With PBEsol ΔSCF on r²SCAN+rVV10 geometries, we obtain for a surface Al atom (bonded to 5 O; 1.4 Å below the adsorbate-free surface's top heavy atom) beside intact adsorbed PF5 on α-Al<sub>2</sub>O<sub>3</sub> (0001) (hydroxylated, bridging OH: 15.3 nm⁻²) (surface coverage 0.73 nm⁻²) (remark: its lab check passed, but had no case like this; at best metastable, as a reacted form is lower; a bond of the surface opens) an Al 2p3/2 binding energy shift relative to the substrate peak of 0.55 eV.